Calculated properties

DFT (LDA) gives Ca2SrO3 (space group P-3m1) an elastic Debye temperature of 581.2 K.
DFT-HSE06 predicts that Ba2Ag (space group No. 139) has an elastic Debye temperature of 132.6 K.
DFT-PBEsol predicts that K4LiI5 (space group R-3m) has an elastic Debye temperature of 127.2 K.
PET-OMAD-S (machine-learned potential) gives ScAlIr2 (space group P4/mmm) an elastic Debye temperature of 380.4 K.
DFT-PBEsol gives Hf2FeCu (space group No. 225) an elastic Debye temperature of 270.4 K.
SevenNet-l3i5 (machine-learned potential) predicts that ordered Ta0.5Nb0.5Mo (space group No. 225) has an elastic Debye temperature of 258.4 K.
DFT-PBEsol predicts that V4AlMo3 (space group Fmmm) has an elastic Debye temperature of 452.8 K.
DFT-HSE06 predicts that Si4GeSn3 (space group P2) has an elastic Debye temperature of 359.7 K.